Within GGA-PBEsol, C4 N1 Na4 P3 (Amm2) is found to have a formation enthalpy of 0.52 eV/atom.
Within r²SCAN, N3 Sr3 Ta1 (Cmcm) (remark: doubtful) is found to have a hole effective mass m_h* harmonically averaged over directions of 1.373 m_e.
In3Ga2As3Sb2 (Imm2) (-1.5% uniaxial strain along [010]) was studied in GGA-PBEsol, where its strain energy equals 1.547 meV per atom and its uniaxial stress (+ tensile, − compressive) equals -1.106 GPa.
Within GGA-PBEsol, Al3 As3 B4 Sb4 (Imm2) is found to have a mean density of states in a window of roughly ±0.4 eV centred on E_F of 0.128 states/eV per atom.
As measured, HfSe2 (P-3m1) has a = 3.75 Å (hexagonal) and a density of 7.46 g/cm³. Within r2SCAN+D3(BJ), 1T-hafnium diselenide (P-3m1) is found to have a lattice parameter a of 3.744 Å, a c-axis lattice parameter of 6.200 Å, a ρ_calc of 7.425 g/cm^3 and an average nearest-neighbor distance of 2.662 Å.
Ag1 Pt2 (Cmcm) was studied in GGA-PBEsol (remark: doubtful: it relaxed to a cell whose proportions differ from the given one's by over 8%), where its mean density of states in a window of roughly ±0.4 eV centred on E_F equals 1.047 states/eV per atom and its relative energy vs. I4/mmm ordering equals 16.94 meV per atom.
Within HSE, Cd3 Mg1 S3 Se1 (Pmmm) (+1.5% biaxial strain in the (100) plane) is found to have a calculated band gap of 0.71 eV.
Within r²SCAN, Hg4P6N12S (I-43m) is found to have a hole effective mass m_h* harmonically averaged over directions of 2.443 m_e.
Cr6 Si1 Sn1 (P-3) was studied in r²SCAN, where its formation enthalpy equals 0.18 eV/atom.
Cl4 K1 La1 (P4/mmm) was studied in HSE, where its calculated band gap equals 5.28 eV.
Within PBEsol+DMFT, Se2 Sn1 Te2 Ti1 (P3m1) (at 1.5 GPa) is found to have a maximum long-time d-shell magnetic moment in the paramagnetic phase of 0.086 μ_B, a largest instantaneous d-shell magnetic moment of 1.496 μ_B and a quasiparticle mass enhancement factor m*/m_b of 1.065.
In the lab, unstrained Si3N4 (β, P63/m) shows a static permittivity of 7.9 (ceramic, 298 K). Within GGA-PBEsol, β-silicon nitride (P6_3/m) (-2.4% uniaxial strain along [0001]) is found to have a static relative permittivity of 8.2.